With LDA, we obtain for the (11-20) face of w-boron nitride (space group P6_3mc) (11.5 Å film) a valence band maximum below the vacuum level of 7.01 eV.

With PBE, we obtain for the (100) surface of TiGeSi (space group C2/c) (4.2 Å film) a DOS near EF (about ±0.2 eV) of 0.673 states/eV per atom.

With BLYP, we obtain for a (110) thin film of NiZn intermetallic (about 8 Å thick) a DOS near EF (about ±0.2 eV) of 0.497 states/eV per atom.

Calculations on CaAl2Ge2 (calcium aluminum germanide) (space group P-3m1) with PBE yield an E_f of -0.39 eV/atom.

Calculations on Ni4AgCuSn2 intermetallic (space group R-3m) with PBE yield a DOS near EF (about ±0.4 eV) of 0.576 states/eV per atom.

Calculations on the (110) face of zinc-blende boron phosphide (6.4 Å film) with HSE06 yield a valence band maximum below the vacuum level of 6.27 eV.

Calculations on the neutral Sc vacancy in ScAl2As3 (scandium aluminum arsenide) (space group P-6m2) (24-atom cell, from the pure elements) with PBE (remark: doubtful: it includes the strain energy of another functional's geometry) yield a defect formation energy of 3.37 eV.

With PBEsol, we obtain for the neutral Cs vacancy in CsO2 (cesium superoxide) (space group I4/mmm) (under -2% of biaxial strain in the (001) plane, 24-atom cell) an average outward relaxation of the first-neighbor shell around the defect of 0.054 Å and a maximum host-atom displacement of 0.133 Å.

With HSE06@PBE, we obtain for a (11-20) film of Ga2AlAs3 (about 8 Å thick ({110} on the underlying cubic axes)) a valence band maximum below the vacuum level of 5.51 eV.

Calculations on W3Pd3Si2Ge (space group P-6) with LDA yield an E_f of -0.16 eV/atom.

Calculations on MoW2O9 (space group Cmmm) with PBE yield a θD^el of 594.3 K.

Calculations on the (010) face of W3Ag2 intermetallic (space group Fmmm) (4.4 Å film) with PBEsol yield a DOS near EF (about ±0.2 eV) of 0.620 states/eV per atom.